DFT results

formula & space group & case & method & remark & result \\
\hline
monoclinic HfO$_{2}$ & P2$_{1}$/c & ruthenium replacing hafnium, total magnetic moment 1 μB for q = -1 and 0 μB for q = -2 & HISS & - & mass-weighted lattice relaxation ΔQ between the -1 and -2 charge states 1.80 amu^½ Å; peak atomic displacement for the -1/-2 charge-state pair 0.13 Å \\
diamond cubic Si & Fd-3m & Cu on Si's site, net spin 0 μB at charge -1 and 1 μB at charge -2 & HISS & the spin is unsure & mass-weighted lattice relaxation ΔQ between the -1 and -2 charge states 2.80 amu^½ Å; peak atomic displacement for the -1/-2 charge-state pair 0.18 Å \\
β-Si$_{3}$N$_{4}$ & - & osmium replacing silicon, total magnetic moment 1 μB for q = -5 and 0 μB for q = -6 & r²SCAN & an unsure charge correction & mass-weighted lattice relaxation ΔQ between the -5 and -6 charge states 1.34 amu^½ Å; peak atomic displacement for the -5/-6 charge-state pair 0.12 Å \\
alpha-Al$_{2}$O$_{3}$ & - & ruthenium replacing aluminum, total magnetic moment 2 μB for q = +1 and 1 μB for q = 0 & HSE & - & mass-weighted lattice relaxation ΔQ between the +1 and 0 charge states 0.92 amu^½ Å; peak atomic displacement for the +1/0 charge-state pair 0.09 Å \\
monoclinic ZrO$_{2}$ & P2$_{1}$/c & rhodium replacing zirconium, total magnetic moment 2 μB for q = +1 and 1 μB for q = 0 & HSE & - & mass-weighted lattice relaxation ΔQ between the +1 and 0 charge states 2.10 amu^½ Å; peak atomic displacement for the +1/0 charge-state pair 0.19 Å \\
wurtzite GaN & P63mc & Ag on Ga's site, net spin 3 μB at charge +1 and 2 μB at charge 0 & HSE & - & mass-weighted lattice relaxation ΔQ between the +1 and 0 charge states 1.30 amu^½ Å; peak atomic displacement for the +1/0 charge-state pair 0.08 Å \\
monoclinic InGaZnO$_{4}$ & P2/m & platinum replacing gallium, no cation disorder, net spin moment per supercell 1 μB in charge state +2 and 0 μB in charge state +1 & HSE & - & mass-weighted lattice relaxation ΔQ between the +2 and +1 charge states 2.91 amu^½ Å; peak atomic displacement for the +2/+1 charge-state pair 0.13 Å \\
4H-SiC & P6$_{3}$mc & tungsten replacing silicon, at a cubic (k) Si lattice site, total spin moment 0 μB in the +2 charge state and 1 μB in the +1 charge state & HSE & - & mass-weighted lattice relaxation ΔQ between the +2 and +1 charge states 0.69 amu^½ Å; peak atomic displacement for the +2/+1 charge-state pair 0.05 Å \\